DFT results

Cd4SnTe5 [R3m] | HSE | formation energy -0.47 eV/atom
Cd2PdPtH8 [C2/m] | GGA-PBEsol | formation energy 0.04 eV/atom
BiInSb2Se6 [Imm2] | HSE | formation energy -0.08 eV/atom
MgScCu2 [Fm-3m] | GGA-PBEsol | formation energy -0.20 eV/atom
Zn4SSeTe2 [R3m] | GGA-PBEsol | formation energy -0.52 eV/atom
TiVGe [I4/mmm] | HSE (remark: doubtful: it includes the strain energy of another functional's geometry) | formation energy -0.68 eV/atom
CsKHgSe2 [I-4m2] | RPA@r2SCAN | formation energy -0.82 eV/atom
HfCl4 (hafnium(IV) chloride) [I4_1/amd] | r2SCAN+SOC | formation energy -1.98 eV/atom; vs measured: HfCl4 (P2/c): formation enthalpy = -991 kJ/mol
Ta2VGeSi5 [C2] | LAK (remark: doubtful: it includes the strain energy of another functional's geometry) | formation energy -0.28 eV/atom
Sc3MoRu2 [P4/mmm] | LDA | formation energy -0.24 eV/atom
Ba2YAgO4 [P4/mmm] | MACE-MPA-0+D3(BJ) (machine-learned potential) | formation energy -2.54 eV/atom
BaPbTi2O6 [P4mm] | MACE-MPA-0+D3(BJ) (machine-learned potential) | formation energy -2.91 eV/atom
TiNbVBi [I4/mmm] | r²SCAN | formation energy 0.05 eV/atom
Ga3AlN2As2 [Cmm2] | revTPSS (remark: doubtful: it includes the strain energy of another functional's geometry) | formation energy -0.22 eV/atom
ZrTi2Al2 [P4/mbm] | MACE-MPA-0 (machine-learned potential) | formation energy -0.33 eV/atom
Ta4InC2P [P-6m2] | r²SCAN | formation energy -0.68 eV/atom